Calculated properties

When RbSmS2(10-14) on top of SnSe(100) (Pnma) is calculated with r²SCAN+rVV10, the work of separation per unit area is 0.52 J/m^2, the d_min (film–substrate) is 2.88 Å and the interfacial dipole is -0.87 eV.

When FeP2(101) on top of monoclinic Al2O3(100) is calculated with r²SCAN+rVV10, the work of separation per unit area is 0.56 J/m^2, the d_min (film–substrate) is 2.63 Å and the interfacial dipole is 0.61 eV.

When Ag2BaSnSe4(010) on top of rhombohedral InSe(0001) is calculated with r²SCAN+rVV10, the work of separation per unit area is 0.20 J/m^2, the d_min (film–substrate) is 3.50 Å and the interfacial dipole is 0.07 eV.

We ran r²SCAN+rVV10 on Ti2AlC(0001) on top of ThTe(110) and found that its work of separation per unit area is 2.79 J/m^2, its d_min (film–substrate) is 2.88 Å and its work function difference (Ti2AlC minus ThTe) is 2.13 eV.